Relaxed structures from a DFT study of the reaction O-Ga(NMe2)2* + H2O → O-Ga(NMe2)(OH)* + HNMe2 (co-reactant's ligand exchange; following O-H* + Ga(NMe2)3 → O-Ga(NMe2)2* + HNMe2; the grafted Ga is bonded to one O and one OH of the surface) on hydroxylated rutile SnO2(110), with 4.7 terminal OH and 4.7 bridging OH per nm²

They can include metastable forms and reference structures, such as a clean host or a free molecule. Learned potentials proposed many of the starting structures, and made any amorphous part.

A slab (C2GaH30NO109Sn48), relaxed in r2SCAN+rVV10 with the first 90 atoms held:
191
Lattice="11.7086 0 0 4.0184 10.9974 0 0 0 32.5" pbc="T T F"
H 0.828 0.143 6.003
H 3.453 1.976 6.006
H 6.062 3.806 6
H 8.692 5.643 6.003
H 11.317 7.475 6.007
H 13.927 9.304 6.001
O 2.922 1.295 6.444
O 5.537 3.125 6.444
O 8.164 4.962 6.444
O 10.786 6.794 6.445
O 13.402 8.622 6.445
O 4.319 10.459 6.444
H 6.565 1.755 6.693
H 9.187 3.588 6.692
H 11.807 5.422 6.694
H 2.718 7.256 6.695
H 5.341 9.089 6.694
H 7.963 10.921 6.693
O 7.095 1.01 7.107
O 9.716 2.843 7.107
O 12.337 4.676 7.109
O 3.249 6.51 7.108
O 5.871 8.343 7.108
O 8.492 10.176 7.108
O 9.669 0.12 8.24
O 12.29 1.953 8.241
O 3.202 3.786 8.242
O 5.824 5.618 8.24
O 8.445 7.452 8.241
O 11.066 9.284 8.242
Sn 2.659 1.777 8.392
Sn 5.279 3.61 8.392
Sn 7.901 5.443 8.391
Sn 10.522 7.275 8.392
Sn 13.143 9.109 8.392
Sn 4.056 10.942 8.392
Sn 8.5 1.793 8.464
Sn 11.122 3.626 8.466
Sn 2.034 5.459 8.466
Sn 4.655 7.292 8.465
Sn 7.277 9.125 8.466
Sn 9.898 10.958 8.466
O 4.719 1.633 8.638
O 7.339 3.466 8.635
O 9.961 5.299 8.638
O 12.582 7.132 8.638
O 3.494 8.965 8.635
O 6.116 10.798 8.637
O 7.262 0.776 9.745
O 9.883 2.609 9.745
O 12.504 4.442 9.746
O 3.417 6.274 9.746
O 6.038 8.107 9.745
O 8.659 9.94 9.746
O 11.658 0.071 10.449
O 5.192 3.738 10.449
O 7.813 5.57 10.449
O 2.571 1.904 10.45
O 10.434 7.403 10.45
O 13.056 9.236 10.45
Sn 1.314 0.911 11.747
O 5.114 1.058 11.712
Sn 3.936 2.744 11.747
O 7.735 2.891 11.712
Sn 6.556 4.577 11.747
O 10.356 4.724 11.713
Sn 9.178 6.41 11.747
O 12.977 6.557 11.713
Sn 11.799 8.243 11.747
O 3.89 8.39 11.713
Sn 14.42 10.076 11.748
O 6.511 10.223 11.714
Sn 7.173 0.904 11.802
Sn 9.794 2.737 11.802
Sn 12.415 4.57 11.802
Sn 3.328 6.403 11.802
Sn 5.949 8.236 11.802
Sn 8.57 10.069 11.802
O 9.226 0.759 11.857
O 11.847 2.592 11.857
O 2.76 4.425 11.858
O 5.381 6.258 11.858
O 8.002 8.091 11.858
O 10.623 9.924 11.857
O 2.657 1.782 13.054
O 5.278 3.615 13.054
O 7.899 5.448 13.054
O 10.52 7.28 13.054
O 13.141 9.114 13.054
O 4.054 10.947 13.054
O 7.125 0.973 13.844
O 9.75 2.806 13.849
O 12.369 4.637 13.849
O 3.282 6.474 13.849
O 8.517 10.136 13.847
O 5.898 8.306 13.85
O 5.8 5.663 15.049
O 8.418 7.495 15.045
O 11.036 9.329 15.046
Sn 5.841 0.011 15.146
Sn 11.699 0.016 15.099
O 9.646 0.166 15.054
Sn 8.468 1.847 15.15
Sn 2.607 1.85 15.102
O 12.262 1.995 15.053
Sn 5.229 3.685 15.099
O 3.176 3.828 15.054
Sn 7.853 5.516 15.101
Sn 10.472 7.348 15.099
Sn 13.091 9.184 15.096
O 4.665 1.698 15.186
O 7.288 3.53 15.184
Sn 11.091 3.68 15.161
O 9.91 5.362 15.181
Sn 13.709 5.512 15.157
O 12.531 7.198 15.181
Sn 4.626 7.346 15.161
O 3.443 9.031 15.192
Sn 7.239 9.172 15.159
O 6.064 10.861 15.19
O 7.205 0.852 16.438
O 3.369 6.354 16.447
O 9.828 2.688 16.457
O 12.455 4.518 16.459
O 5.984 8.193 16.47
O 8.589 10.03 16.451
O 10.389 7.462 17.15
O 13.005 9.311 17.149
O 11.626 0.134 17.164
O 2.517 1.96 17.163
O 5.149 3.797 17.155
O 7.777 5.63 17.155
O 12.954 6.64 18.232
O 5.052 1.117 18.274
O 7.672 2.941 18.267
O 10.323 4.793 18.268
O 3.855 8.473 18.285
Sn 3.9 2.793 18.425
Sn 6.531 4.621 18.434
Sn 9.152 6.454 18.444
Sn 11.766 8.284 18.427
Sn 14.384 10.124 18.413
O 6.442 10.288 18.352
Sn 1.268 0.964 18.452
Sn 7.116 0.964 18.485
Sn 9.735 2.825 18.513
Sn 12.369 4.653 18.527
Sn 3.285 6.477 18.499
Sn 5.906 8.288 18.549
Sn 8.52 10.132 18.504
O 9.191 0.802 18.648
O 2.74 4.464 18.644
O 5.348 6.276 18.623
O 7.988 8.13 18.637
O 10.597 9.95 18.608
O 11.823 2.642 18.669
O 2.68 1.756 19.809
O 5.307 3.566 19.798
O 7.93 5.404 19.787
O 10.563 7.237 19.791
O 13.174 9.085 19.797
O 15.686 10.991 19.827
H 3.21 1.025 20.225
H 5.824 2.841 20.231
H 8.463 4.658 20.214
H 11.101 6.484 20.205
H 13.694 8.329 20.2
O 9.477 3.352 20.431
O 6.88 1.276 20.466
O 12.11 5.163 20.455
O 2.929 6.876 20.453
O 5.737 8.421 20.538
O 8.362 10.6 20.466
H 5.231 9.223 20.712
H 6.216 0.644 20.789
H 12.949 5.513 20.796
H 3.771 7.093 20.883
H 9.183 2.638 21.023
H 7.981 9.856 20.952
H 8.628 0.712 21.227
Ga 11.038 0.604 21.447
H 6.159 10.908 21.739
O 9.349 0.914 21.847
C 1.912 0.394 22.689
N 0.499 0.673 22.792
H 2.521 1.305 22.761
H 6.246 10.708 23.488
C 11.81 1.23 24.074
H 10.737 1.412 24.095
H 12.327 2.177 24.274
H 0.348 0.533 24.885
